First-principles data

According to G₀W₀@r2SCAN + r2SCAN+rVV10 relaxation energies, $\mathrm{Nb_{Cd}}$ in wurtzite CdSe (remark: spin-orbit coupling matters here, and is left out; less sure for a partly filled d or f shell; a charge may not be stable; an unsure finite-size correction; not converged with the cell's size; not checked against measurements) has a (2+/3+) charge transition level above the VBM of 0.52 eV. At the DD-RSH-CAM level, interstitial N in stibnite Sb2S3 in Pnma (remark: a lower state may be missing; an unsure finite-size correction; a charge may not be stable; this method missed its lab check) shows a (4+/5+) charge transition level above the VBM of 0.30 eV and a (4+/5+) charge transition level below the CBM of 1.51 eV. At the r2SCAN level, amorphous indium gallium zinc oxide (In:Ga:Zn = 3:1:1 in atomic ratio) with interstitial oxygen (site hosting a peroxo group at defect charge 0, one O having Zn and In neighbors at 1.99 and 2.18 Å respectively, its partner three In at 2.15, 2.24 and 2.64 Å) (remark: a learned potential made the glass; not checked against measurements, and a related check on crystals missed; one site in one model; includes a lasting rearrangement of the glass) shows a (2−/0) charge transition level above the VBM of 0.75 eV. At the HISS level, the $\mathrm{Sn_{Si}}$–$\mathrm{N_{i}}$ pair in Si-I (spin magnetic moments of 0 and 1 μB in charge states +1 and 0, respectively) (remark: this method missed its lab check) shows a (0/+) charge transition level above the VBM of 0.79 eV and a (0/+) charge transition level below the CBM of 0.63 eV.